Calculated properties

BEEF-vdW run on Ti3N (space group P6_322, hexagonal) finished: density of states within about 0.2 eV of the Fermi level = 0.624 states/eV per atom
HSE06 run on ZrWSi (space group Fmmm, orthorhombic) finished: formation energy = -0.5 eV per atom
HSE06 run on hexagonal tungsten disilicide, +2% isotropic strain within the (10-10) plane finished: calculated smallest direct gap = 0.988 eV
r2SCAN run on TaNbCo6Al4 (space group I4/mmm, tetragonal) finished: density of states within about 0.4 eV of the Fermi level = 0.504 states/eV per atom
r2SCAN+D3(BJ) run on SbSeCl (space group C2/m), +2% biaxial strain in the (100) plane finished: energy relative to the unstrained cell = 3.070 meV/atom, mean in-plane stress, positive in tension = 0.879 GPa
PBEsol run on ordered Cd0.25Zn0.75S (space group P-4m2, tetragonal), with the lattice vectors of CdZn3Se4 finished: lowest optical phonon at the zone centre (negative if imaginary) = 58.71 cm⁻¹
HSE12s run on Sn2Pt2S4Te3Se (space group Cm) finished: calculated band gap = 0.8 eV
PBEsol run on NaAlAsH (space group P6_3mc, hexagonal), at 3 GPa (remark: without LO-TO splitting) finished: highest zone-center phonon = 1660 cm⁻¹
r2SCAN run on InAl2NAs2 (space group I-4m2, tetragonal), +1% isotropic strain within the (001) plane finished: strain normal to the (001) plane = -1.297 %
PBEsol run on HgCd4SeTe4 (space group R3m), +1.5% biaxial strain in the (0001) plane finished: lowest optical phonon at the zone centre (negative if imaginary) = 18.43 cm⁻¹
MACE-MPA-0+D3(BJ) (machine-learned potential) run on MgZrN2 (space group R-3m, rhombohedral), -1% isotropic strain within the (0001) plane finished: volume = 11 Å³ per atom
mBEEF run on Mg2Ni3Si (space group R-3m, rhombohedral) finished: calculated band gap = 0.0 eV
r2SCAN run on magnesium boron nitride (space group P4/mmm, tetragonal), ε = +2% along [001], all other strain components zero finished: energy relative to the unstrained cell = 3.523 meV/atom, uniaxial stress, positive in tension = 5.509 GPa
PBEsol+DMFT run on nickel carbodiimide (space group R-3m, rhombohedral), -4.5% isotropic strain within the (0001) plane finished: largest lasting moment of a d shell in the paramagnet = 1.746 μB, largest instantaneous moment of a d shell = 1.820 μB
HSE03 run on La2Ta3NbRu6 (space group I4mm, tetragonal) (remark: doubtful: the cell and its end members may not have kept one structure) finished: energy of mixing from LaNb2Ru3 and LaTa2Ru3 in the P4/mmm structure = -2.721 meV/atom
HSE06 run on GeSc2Te4 (space group R-3m, rhombohedral), +1.5% biaxial strain parallel to (0001), zero out-of-plane strain finished: calculated smallest direct gap = 1.544 eV